Formula	Space group	Case	Functional	Remark	Result
orthorhombic SnWO5	No. 26	-	r2SCAN meta-GGA	doubtful: it includes the strain energy of another functional's geometry	E_form -1.90 eV per atom
tetragonal Sb2S2Te	No. 109	-	r2SCAN+D3(BJ)	doubtful	directionally averaged hole effective mass (harmonic mean) 0.707 m_e
Co2GeSi	Pmn21	-	DFT-LDA	-	net magnetization 0.00 μB per atom
SnS (stannous sulfide)	-	2D sheet	RPBE	without LO-TO splitting	highest Γ-point phonon frequency 237 cm^-1